According to r²SCAN, F trapped at a vacancy of O in RuO₂ (space group No. 136) (F next to 3 Ru and 1 O, including the vacancy's formation, F taken from HF with release of H2, removed O referred to the pure element) (remark: not checked against measurements; run without spin, though r2SCAN would give the crystal moments) has an energy of solution ΔE_sol (ZPE not included) of 2.07 eV and a heat of solution with zero-point correction of 2.02 eV.
At the HSE06 on r2SCAN geometries level, an Ir atom inserted into amorphous AlN (charge -1, Fermi level at mid-gap, mean over cells' lowest sites) (remark: not checked against measurements; a learned potential made the glass) shows a solution energy relative to a free Ir atom of -4.13 eV.